crystal; symmetry; theory; result
C10H16N2O7; P1; r2SCAN+rVV10; "occupation n_2p per N atom 3.8; DOS-weighted average of E − E_VBM over occupied N 2p states -6.04 eV"
NaMgInBr6; P-31c, no. 163; r2SCAN with spin–orbit coupling; "valence-band spin splitting 0.00 meV; valence-band spin-splitting coefficient α 0.00 eV Å; energy separation of the spin-split conduction bands 0.00 meV; conduction-band spin-splitting constant α 0.00 eV Å"